Q: What does HSE12s give for Ni substituting for Pt (next to 6 Cu, 2 In and 4 Pt) in Pt3Cu2In [C2/m] (1 in 18)?
A: The mean density of states in a window of roughly ±0.4 eV centred on E_F is 0.266 states/eV per atom.

Q: What does DFT (LDA) give for Mn3GeC [R-3m, #166]?
A: The mean density of states in a window of roughly ±0.4 eV centred on E_F is 0.835 states/eV per atom, the spin polarisation near the Fermi level is -30.48 % and the maximum local spin moment is 3.404 μ_B.

Q: What does DFT (r2SCAN) give for a neutral Ni vacancy (site 4 of 9) in Fe3Co3PdNi9 [Pm] (32-atom cell)?
A: The mean density of states in a window of roughly ±0.4 eV centred on E_F is 0.788 states/eV per atom, the spin polarisation near the Fermi level is -65.92 %, the net magnetic moment of the simulation cell (spin only) is 41.66 μ_B and the maximum local spin moment is 3.145 μ_B.

Q: What does DFT (PBEsol) give for a Zr_Ti center (site 5 of 5) in HfTi5C2N4 [Pmm2, #25] (substituted fraction x = 1/20)?
A: The mean density of states in a window of roughly ±0.4 eV centred on E_F is 0.340 states/eV per atom.

Task: estimate the HSE06+D3(BJ) result for a neutral Hf-on-Ta antisite in HfTaS2Te2 [P3m1] (24-atom cell).
Answer: mean density of states in a window of roughly ±0.4 eV centred on E_F 0.326 states/eV per atom

Q: What does N12 give for ThBi [Imma, #74]?
A: The mean density of states in a window of roughly ±0.4 eV centred on E_F is 1.144 states/eV per atom.

Q: What does BEEF-vdW give for FeCo2Ge [Fm-3m, #225]?
A: The mean density of states in a window of roughly ±0.4 eV centred on E_F is 1.105 states/eV per atom, the spin polarisation near the Fermi level is -69.33 %, the maximum local spin moment is 2.782 μ_B, the MAE per atom (> 0 for easy axis) is 0.000 meV/atom, the magnetocrystalline anisotropy energy density (positive for an easy axis) is 0.000 MJ/m³ and the element-resolved orbital moment for the most magnetic element is 0.072 μ_B.

Q: What does DFT (r2SCAN) give for a Cd_Pd center (9-fold site) in Pd3Te2 [Cmcm, #63] (8.33% Cd-doped)?
A: The mean density of states in a window of roughly ±0.4 eV centred on E_F is 0.466 states/eV per atom.